DFT results

Pd9PtZn2 (P4/mmm, #123) by r²SCAN => lightness (L*) 86, a* 2, b* coordinate in CIELAB colour space 5, chroma (C*ab) 6
CuHfZr (Cmcm, #63) by r²SCAN => lightness (L*) 78, a* 3, b* coordinate in CIELAB colour space -7, chroma (C*ab) 7
Y2Ru (P-62m) by r²SCAN => lightness (L*) 79, a* -1, b* coordinate in CIELAB colour space -2, chroma (C*ab) 2
Pd5Se (C2/m, #12) by r²SCAN => lightness (L*) 82, a* 1, b* coordinate in CIELAB colour space 4, chroma (C*ab) 4
AuLi4Tl3 (P4/mmm, #123) by r²SCAN => lightness (L*) 92, a* 0.00, b* coordinate in CIELAB colour space -3, chroma (C*ab) 3
Y3ScAl4 (P4/mmm) by r²SCAN => lightness (L*) 82, a* 0.00, b* coordinate in CIELAB colour space 2, chroma (C*ab) 2
Ag2MgAsSe4 (I-4) by r2SCAN+rVV10 => lightness (L*) 57, a* 8, b* coordinate in CIELAB colour space -6, chroma (C*ab) 10
Mo8Ta3W (Immm, #71) by r²SCAN => lightness (L*) 79, a* 3, b* coordinate in CIELAB colour space -2, chroma (C*ab) 3
CuGa2Al6 (Immm) by r²SCAN => lightness (L*) 86, a* -5, b* coordinate in CIELAB colour space -7, chroma (C*ab) 9
B4Ca2Ir2Rh3 (Fmmm, #69) by r²SCAN => lightness (L*) 74, a* 3, b* coordinate in CIELAB colour space 1, chroma (C*ab) 4
CuPt14Ti (P4/mmm, #123) by r²SCAN => lightness (L*) 89, a* 0.00, b* coordinate in CIELAB colour space 3, chroma (C*ab) 3
Ni2Rh3Sr (P6/mmm, #191) by r²SCAN => lightness (L*) 88, a* -2, b* coordinate in CIELAB colour space 1, chroma (C*ab) 2